Computed values

## amorphous InGaZnO_x (In/Ga/Zn molar ratio 1/4/1), Ga atom (bonded to 4 O at 1.83 to 1.87 Å) (the lower in coupling of 2 such), defect-free, quenched sample 8
LAK on r2SCAN geometries results
remark: such values missed their lab check; a learned potential made the glass
C_Q(⁷¹Ga): -13.3 MHz

## amorphous In-Ga oxide (In:Ga = 1:2), Ga atom (bonded to 4 O; 3.94 Å from the defect) at interstitial H (charge +1; as a hydroxyl; nearest metals Ga at 2.2 Å, Ga at 2.4 Å, Ga at 2.7 Å, Ga at 2.7 Å and Ga at 2.8 Å)
HSE06 on r2SCAN geometries results
remark: such values missed their lab check; a learned potential made the glass; includes a lasting rearrangement of the glass
C_Q(⁷¹Ga): 22.0 MHz

## amorphous InGaO_x (In/Ga = 1/5), Ga atom (bonded to 4 O at 1.80 to 1.86 Å), defect-free, quenched sample 8
LAK on r2SCAN geometries results
remark: such values missed their lab check; a learned potential made the glass
C_Q(⁷¹Ga): 19.8 MHz

## amorphous InGaO_x (In/Ga = 1/1), Ga atom (bonded to 4 O; 2.45 Å from the defect) at interstitial H (charge +1; as a hydroxyl; nearest metals In at 2.4 Å, Ga at 2.4 Å, Ga at 2.5 Å, In at 2.6 Å and In at 3.8 Å)
r2SCAN results
remark: such values missed their lab check; a learned potential made the glass
C_Q(⁷¹Ga): 18.5 MHz
EFG asymmetry parameter η: 0.61

## amorphous In-Ga-Zn oxide (In:Ga:Zn = 2:3:1), Ga atom (bonded to 4 O at 1.83 to 1.88 Å) (the higher in coupling of 2 such), defect-free, quenched sample 5
LAK on r2SCAN geometries results
remark: such values missed their lab check; a learned potential made the glass
C_Q(⁷¹Ga): 11.6 MHz

## amorphous InGaZnO_x (In/Ga/Zn molar ratio 3/2/1), Ga atom (bonded to 4 O at 1.81 to 1.89 Å), defect-free, quenched sample 8
r2SCAN with semicore states results
remark: such values missed their lab check; a learned potential made the glass
C_Q(⁷¹Ga): 15.5 MHz

## amorphous InGaZnO_x (In/Ga/Zn molar ratio 1/3/6), Ga atom (with a share of the trapped electrons; neighbours O at 1.90, 1.94 and 1.99 Å; nearest metal Zn at 2.47 Å; 1.79 Å from the defect) at an O vacancy holding one H (charge -1; as H on metal; the missing O was bonded to 1 Ga and 3 Zn; nearest metals Zn at 1.7 Å, Ga at 1.8 Å, Zn at 2.1 Å, Zn at 2.1 Å and Ga at 3.4 Å)
LAK on r2SCAN geometries results
remark: such values missed their lab check; a learned potential made the glass; it may ionize in a larger cell; metals trap two of the electrons, and in HSE06 such forms are almost never as stable as charge +1
C_Q(⁷¹Ga): -24.7 MHz
EFG asymmetry parameter η: 0.53

## amorphous GaZnO_x (Ga/Zn = 2/1), Ga atom (bonded to 4 O; 3.59 Å from the defect) at an O vacancy holding one H (charge +1; as H on metal; the missing O was bonded to 2 Ga and 1 Zn; nearest metals Zn at 1.7 Å, Ga at 1.8 Å, Ga at 3.1 Å, Ga at 3.3 Å and Ga at 3.3 Å)
r2SCAN results
remark: such values missed their lab check; a learned potential made the glass
C_Q(⁷¹Ga): -13.9 MHz
EFG asymmetry parameter η: 0.73

## amorphous InGaZnO_x (In/Ga/Zn molar ratio 1/2/1), Ga atom (bonded to 4 O; 2.69 Å from the defect) at an O vacancy (charge +2; the missing O was bonded to 2 Ga and 1 Zn; nearest metals Ga at 2.5 Å, Zn at 2.7 Å, Ga at 2.7 Å, Ga at 2.9 Å and Ga at 3.1 Å)
HSE06 on r2SCAN geometries results
remark: such values missed their lab check; a learned potential made the glass
C_Q(⁷¹Ga): 28.9 MHz

## amorphous In-Ga oxide (In:Ga = 2:1), Ga atom (bonded to 5 O at 1.88 to 1.95 Å), defect-free, quenched sample 7
LAK on r2SCAN geometries results
remark: such values missed their lab check; a learned potential made the glass
C_Q(⁷¹Ga): 20.6 MHz

## amorphous GaZnO_x (Ga/Zn = 1/1), Ga atom (bonded to 4 O; 3.89 Å from the defect) at an O vacancy (charge +2; the missing O was bonded to 2 Ga and 1 Zn; nearest metals Ga at 1.8 Å, Zn at 2.5 Å, Ga at 2.6 Å, Ga at 2.7 Å and Ga at 3.4 Å)
r2SCAN results
remark: such values missed their lab check; a learned potential made the glass; includes a lasting rearrangement of the glass
C_Q(⁷¹Ga): -19.3 MHz
EFG asymmetry parameter η: 0.53

## am-Ga2O3, Ga atom (bonded to 4 O at 1.79 to 1.89 Å) (the higher in coupling of 2 such), defect-free, quenched sample 6
r2SCAN with semicore states results
remark: such values missed their lab check; a learned potential made the glass
C_Q(⁷¹Ga): 12.5 MHz

## amorphous Ga-Zn oxide (Ga:Zn = 1:2), Ga atom (bonded to 4 O at 1.80 to 1.91 Å), defect-free, quenched sample 7
r2SCAN with semicore states results
remark: such values missed their lab check; a learned potential made the glass
C_Q(⁷¹Ga): 19.5 MHz

## amorphous GaZnO_x (Ga/Zn = 5/1), Ga atom (bonded to 4 O; 3.44 Å from the defect) at an O vacancy (charge +2; the missing O was bonded to 3 Ga; nearest metals Ga at 1.6 Å, Ga at 2.2 Å, Ga at 2.6 Å, Ga at 3.3 Å and Ga at 3.4 Å)
HSE06 on r2SCAN geometries results
remark: such values missed their lab check; a learned potential made the glass; includes a lasting rearrangement of the glass
C_Q(⁷¹Ga): 11.8 MHz

## amorphous InGaZnO_x (In/Ga/Zn molar ratio 1/1/4), Ga atom (bonded to 4 O at 1.83 to 1.88 Å) (the lower in coupling of 2 such), defect-free, quenched sample 5
r2SCAN with semicore states results
remark: such values missed their lab check; a learned potential made the glass
C_Q(⁷¹Ga): 13.2 MHz

## amorphous In-Ga-Zn oxide (In:Ga:Zn = 2:1:1), Ga atom (bonded to 4 O at 1.81 to 1.95 Å) (the higher in coupling of 2 such), defect-free, quenched sample 8
LAK on r2SCAN geometries results
remark: such values missed their lab check; a learned potential made the glass
C_Q(⁷¹Ga): 23.1 MHz

## amorphous In-Ga-Zn oxide (In:Ga:Zn = 4:2:3), Ga atom (bonded to 4 O; to 5 O without the defect; 3.14 Å from the defect) at interstitial H (charge -1; as H on metal; nearest metals Zn at 1.6 Å, In at 2.0 Å, Zn at 2.7 Å, Zn at 2.8 Å and Zn at 3.1 Å)
r2SCAN results
remark: such values missed their lab check; a learned potential made the glass; usually not the lowest form at this charge; includes a lasting rearrangement of the glass
C_Q(⁷¹Ga): 20.9 MHz
EFG asymmetry parameter η: 0.12

## amorphous In-Ga-Zn oxide (In:Ga:Zn = 2:1:2), Ga atom (bonded to 5 O; 3.40 Å from the defect) at an O vacancy holding one H (charge -1; as H on metal; the missing O was bonded to 2 In and 2 Zn; nearest metals In at 2.0 Å, Zn at 2.0 Å, In at 2.1 Å, Zn at 2.3 Å and Ga at 3.4 Å)
HSE06 on r2SCAN geometries results
remark: such values missed their lab check; a learned potential made the glass; it may ionize in a larger cell; metals trap two of the electrons, and in HSE06 such forms are almost never as stable as charge +1
C_Q(⁷¹Ga): -15.3 MHz